Task: estimate the WC result for AgGaGeSe4 in I-4.
Answer: effective mass of electrons 0.11 mₑ